Formula  System  Theory  Remark  Mixing energy relative to isostructural GaTe and GaSe sheets [meV/atom]
Ga6TeSe5  two-dimensional (2D) nanosheet  PET-OMat-S (machine-learned potential)  -  5.735
ordered GaTe0.75Se0.25  two-dimensional (2D) nanosheet  PBE+D3(BJ)  doubtful: it includes the strain energy of another functional's geometry  11.68